Relaxed structures from a DFT study of atomic H adsorbed on Si-terminated tetragonal WSi2(112) precovered with 7.2 H per nm²

They can include metastable forms and reference structures, such as a clean host or a free molecule. Learned potentials proposed many of the starting structures, and made any amorphous part.

A slab (H10Si60W24), relaxed in rev-vdW-DF2 with the first 48 atoms held:
94
Lattice="12.8777 0 0 -3.2607 9.6582 0 0 0 22.5" pbc="T T F"
Si 3.079 3.092 6
Si 9.518 3.092 6
Si -0.154 6.311 6
Si 6.285 6.311 6
Si 3.051 9.531 6
Si 9.49 9.531 6
Si 5.51 2.3 6.67
Si 11.949 2.3 6.67
Si 2.276 5.519 6.67
Si 8.715 5.519 6.67
Si -0.957 8.739 6.67
Si 5.482 8.739 6.67
W 1.479 1.485 7.322
W 7.918 1.485 7.322
W 4.685 4.705 7.322
W 11.124 4.705 7.322
W 1.451 7.924 7.322
W 7.89 7.924 7.322
Si 3.887 0.671 7.973
Si 10.326 0.671 7.973
Si 0.654 3.89 7.973
Si 7.093 3.89 7.973
Si 3.86 7.109 7.973
Si 10.299 7.109 7.973
Si 3.085 3.098 8.643
Si 9.524 3.098 8.643
Si -0.148 6.317 8.643
Si 6.29 6.317 8.643
Si 3.057 9.537 8.643
Si 9.496 9.537 8.643
W 5.493 2.283 9.294
W 11.932 2.283 9.294
W 2.26 5.503 9.294
W 8.699 5.503 9.294
W -0.973 8.722 9.294
W 5.465 8.722 9.294
Si 1.462 1.468 9.946
Si 7.901 1.468 9.946
Si 4.668 4.688 9.946
Si 11.107 4.688 9.946
Si 1.435 7.907 9.946
Si 7.874 7.907 9.946
Si 3.893 0.676 10.616
Si 10.332 0.676 10.616
Si 0.66 3.896 10.616
Si 7.099 3.896 10.616
Si 3.866 7.115 10.616
Si 10.304 7.115 10.616
W 3.075 3.09 11.289
W 9.533 3.074 11.274
W -0.137 6.305 11.278
W 6.271 6.327 11.279
W 3.051 9.52 11.284
W 9.484 9.548 11.283
Si 5.503 2.293 11.891
Si 11.936 2.3 11.892
Si 2.263 5.52 11.897
Si 8.72 5.515 11.877
Si -0.953 8.739 11.884
Si 5.471 8.736 11.893
Si 1.471 1.46 12.791
Si 7.911 1.467 12.767
Si 4.691 4.679 12.762
Si 11.099 4.676 12.803
Si 1.441 7.888 12.806
Si 7.882 7.895 12.772
W 7.121 3.908 13.133
W 10.31 7.122 13.126
W 3.907 0.689 13.242
W 10.341 0.692 13.235
W 0.668 3.912 13.227
W 3.883 7.128 13.234
Si 3.114 3.043 13.881
Si 9.49 3.065 13.883
Si 6.315 6.229 13.885
Si -0.183 6.272 13.881
Si 3.068 9.499 13.875
Si 9.514 9.459 13.888
Si -0.717 2.151 14.498
Si 5.816 2.175 14.511
Si 2.532 5.333 14.506
Si 8.898 5.446 14.495
Si -0.798 8.607 14.502
Si 5.717 8.572 14.501
H 3.798 0.419 14.968
H 10.169 0.465 14.962
H 0.558 3.651 14.954
H 3.718 6.886 14.961
H 12.058 2.148 15.994
H 5.705 2.15 16.014
H 2.391 5.35 15.998
H 8.817 5.423 16.001
H -0.898 8.601 15.999
H 5.608 8.561 15.997

A slab (H10Si60W24), relaxed in rev-vdW-DF2 with the first 48 atoms held:
94
Lattice="12.8777 0 0 -3.2607 9.6582 0 0 0 22.5" pbc="T T F"
Si 3.079 3.092 6
Si 9.518 3.092 6
Si -0.154 6.311 6
Si 6.285 6.311 6
Si 3.051 9.531 6
Si 9.49 9.531 6
Si 5.51 2.3 6.67
Si 11.949 2.3 6.67
Si 2.276 5.519 6.67
Si 8.715 5.519 6.67
Si -0.957 8.739 6.67
Si 5.482 8.739 6.67
W 1.479 1.485 7.322
W 7.918 1.485 7.322
W 4.685 4.705 7.322
W 11.124 4.705 7.322
W 1.451 7.924 7.322
W 7.89 7.924 7.322
Si 3.887 0.671 7.973
Si 10.326 0.671 7.973
Si 0.654 3.89 7.973
Si 7.093 3.89 7.973
Si 3.86 7.109 7.973
Si 10.299 7.109 7.973
Si 3.085 3.098 8.643
Si 9.524 3.098 8.643
Si -0.148 6.317 8.643
Si 6.29 6.317 8.643
Si 3.057 9.537 8.643
Si 9.496 9.537 8.643
W 5.493 2.283 9.294
W 11.932 2.283 9.294
W 2.26 5.503 9.294
W 8.699 5.503 9.294
W -0.973 8.722 9.294
W 5.465 8.722 9.294
Si 1.462 1.468 9.946
Si 7.901 1.468 9.946
Si 4.668 4.688 9.946
Si 11.107 4.688 9.946
Si 1.435 7.907 9.946
Si 7.874 7.907 9.946
Si 3.893 0.676 10.616
Si 10.332 0.676 10.616
Si 0.66 3.896 10.616
Si 7.099 3.896 10.616
Si 3.866 7.115 10.616
Si 10.304 7.115 10.616
W 3.079 3.082 11.285
W 9.512 3.109 11.283
W -0.158 6.31 11.29
W 6.3 6.294 11.274
W 3.038 9.546 11.28
W 9.508 9.525 11.278
Si 5.499 2.297 11.892
Si 11.952 2.3 11.884
Si 2.269 5.513 11.892
Si 8.703 5.52 11.893
Si -0.969 8.74 11.897
Si 5.486 8.735 11.877
Si 1.469 1.448 12.807
Si 7.91 1.454 12.773
Si 4.68 4.685 12.767
Si 11.116 4.679 12.79
Si 1.459 7.898 12.763
Si 7.867 7.893 12.803
W 10.338 0.682 13.127
W 3.889 7.125 13.133
W 3.912 0.689 13.234
W 0.675 3.906 13.242
W 7.11 3.909 13.235
W 10.314 7.13 13.226
Si 9.544 3.017 13.888
Si 3.099 3.06 13.876
Si -0.117 6.261 13.882
Si 6.259 6.283 13.883
Si 3.084 9.447 13.887
Si 9.464 9.489 13.881
Si 5.743 2.136 14.501
Si 12.108 2.166 14.503
Si 2.584 5.392 14.512
Si 8.932 5.367 14.498
Si -0.701 8.553 14.506
Si 5.664 8.665 14.495
H 3.741 0.447 14.959
H 0.555 3.64 14.968
H 6.935 3.688 14.961
H 10.197 6.871 14.953
H 5.638 2.121 15.996
H 12.011 2.158 16
H 2.474 5.368 16.014
H 8.829 5.364 15.994
H -0.843 8.571 15.998
H 5.587 8.639 16.001

A slab (H10Si60W24), relaxed in rev-vdW-DF2 with the first 48 atoms held:
94
Lattice="12.8777 0 0 -3.2607 9.6582 0 0 0 22.5" pbc="T T F"
Si 3.079 3.092 6
Si 9.518 3.092 6
Si -0.154 6.311 6
Si 6.285 6.311 6
Si 3.051 9.531 6
Si 9.49 9.531 6
Si 5.51 2.3 6.67
Si 11.949 2.3 6.67
Si 2.276 5.519 6.67
Si 8.715 5.519 6.67
Si -0.957 8.739 6.67
Si 5.482 8.739 6.67
W 1.479 1.485 7.322
W 7.918 1.485 7.322
W 4.685 4.705 7.322
W 11.124 4.705 7.322
W 1.451 7.924 7.322
W 7.89 7.924 7.322
Si 3.887 0.671 7.973
Si 10.326 0.671 7.973
Si 0.654 3.89 7.973
Si 7.093 3.89 7.973
Si 3.86 7.109 7.973
Si 10.299 7.109 7.973
Si 3.085 3.098 8.643
Si 9.524 3.098 8.643
Si -0.148 6.317 8.643
Si 6.29 6.317 8.643
Si 3.057 9.537 8.643
Si 9.496 9.537 8.643
W 5.493 2.283 9.294
W 11.932 2.283 9.294
W 2.26 5.503 9.294
W 8.699 5.503 9.294
W -0.973 8.722 9.294
W 5.465 8.722 9.294
Si 1.462 1.468 9.946
Si 7.901 1.468 9.946
Si 4.668 4.688 9.946
Si 11.107 4.688 9.946
Si 1.435 7.907 9.946
Si 7.874 7.907 9.946
Si 3.893 0.676 10.616
Si 10.332 0.676 10.616
Si 0.66 3.896 10.616
Si 7.099 3.896 10.616
Si 3.866 7.115 10.616
Si 10.304 7.115 10.616
W 3.074 3.093 11.286
W 9.528 3.101 11.27
W -0.153 6.311 11.29
W 6.275 6.318 11.278
W 3.045 9.52 11.283
W 9.509 9.523 11.279
Si 5.5 2.294 11.89
Si 11.948 2.302 11.885
Si 2.265 5.52 11.899
Si 8.718 5.514 11.883
Si -0.967 8.74 11.898
Si 5.475 8.731 11.886
Si 1.463 1.447 12.813
Si 7.914 1.467 12.754
Si 4.695 4.68 12.759
Si 11.095 4.665 12.814
Si 1.459 7.904 12.783
Si 7.867 7.904 12.784
W 10.339 0.682 13.123
W 7.113 3.903 13.128
W 3.917 0.694 13.235
W 0.666 3.904 13.232
W 3.89 7.134 13.245
W 10.302 7.124 13.234
Si 3.105 3.034 13.871
Si 9.491 3.027 13.892
Si -0.136 6.264 13.876
Si 6.295 6.255 13.89
Si 3.084 9.505 13.878
Si 9.465 9.499 13.889
Si 5.801 2.183 14.514
Si 12.06 2.197 14.496
Si 2.564 5.315 14.511
Si 8.774 5.471 14.493
Si -0.713 8.563 14.507
Si 5.711 8.671 14.505
H 3.777 0.407 14.958
H 0.58 3.643 14.961
H 3.68 6.905 14.968
H 10.234 6.868 14.962
H 5.669 2.166 16.015
H 11.984 2.187 15.995
H 2.425 5.318 16.003
H 8.722 5.438 15.993
H -0.853 8.581 15.999
H 5.63 8.62 16.009

A slab (H9Si60W24), relaxed in rev-vdW-DF2 with the first 48 atoms held:
93
Lattice="12.8777 0 0 -3.2607 9.6582 0 0 0 22.5" pbc="T T F"
Si 3.079 3.092 6
Si 9.518 3.092 6
Si -0.154 6.311 6
Si 6.285 6.311 6
Si 3.051 9.531 6
Si 9.49 9.531 6
Si 5.51 2.3 6.67
Si 11.949 2.3 6.67
Si 2.276 5.519 6.67
Si 8.715 5.519 6.67
Si -0.957 8.739 6.67
Si 5.482 8.739 6.67
W 1.479 1.485 7.322
W 7.918 1.485 7.322
W 4.685 4.705 7.322
W 11.124 4.705 7.322
W 1.451 7.924 7.322
W 7.89 7.924 7.322
Si 3.887 0.671 7.973
Si 10.326 0.671 7.973
Si 0.654 3.89 7.973
Si 7.093 3.89 7.973
Si 3.86 7.109 7.973
Si 10.299 7.109 7.973
Si 3.085 3.098 8.643
Si 9.524 3.098 8.643
Si -0.148 6.317 8.643
Si 6.29 6.317 8.643
Si 3.057 9.537 8.643
Si 9.496 9.537 8.643
W 5.493 2.283 9.294
W 11.932 2.283 9.294
W 2.26 5.503 9.294
W 8.699 5.503 9.294
W -0.973 8.722 9.294
W 5.465 8.722 9.294
Si 1.462 1.468 9.946
Si 7.901 1.468 9.946
Si 4.668 4.688 9.946
Si 11.107 4.688 9.946
Si 1.435 7.907 9.946
Si 7.874 7.907 9.946
Si 3.893 0.676 10.616
Si 10.332 0.676 10.616
Si 0.66 3.896 10.616
Si 7.099 3.896 10.616
Si 3.866 7.115 10.616
Si 10.304 7.115 10.616
W 3.073 3.092 11.327
W 9.53 3.098 11.272
W -0.16 6.31 11.294
W 6.268 6.313 11.286
W 3.047 9.513 11.29
W 9.507 9.522 11.282
Si 2.221 5.562 11.822
Si 5.505 2.279 11.904
Si 11.944 2.301 11.886
Si 8.718 5.512 11.883
Si -0.967 8.735 11.898
Si 5.481 8.731 11.884
Si 7.928 1.464 12.729
Si 4.762 4.659 12.675
Si 1.444 1.429 12.785
Si 11.089 4.665 12.818
Si 1.456 7.9 12.78
Si 7.868 7.9 12.777
W 10.339 0.676 13.124
W 7.127 3.894 13.133
W 3.924 0.672 13.242
W 3.904 7.149 13.243
W 10.294 7.126 13.23
W 0.661 3.9 13.251
Si 3.074 2.899 13.948
Si 9.499 3.016 13.898
Si 6.313 6.245 13.898
Si -0.154 6.269 13.889
Si 3.093 9.494 13.882
Si 9.461 9.495 13.898
Si 2.746 5.18 14.148
Si 5.908 2.134 14.534
Si 12.052 2.188 14.504
Si 8.818 5.431 14.494
Si -0.738 8.561 14.514
Si 5.78 8.629 14.519
H 3.875 0.275 14.951
H 0.608 3.639 14.981
H 3.553 6.659 14.968
H 10.216 6.878 14.96
H 5.739 2.098 16.032
H 11.977 2.184 16.002
H 8.766 5.398 15.994
H -0.887 8.591 16.006
H 5.683 8.572 16.023
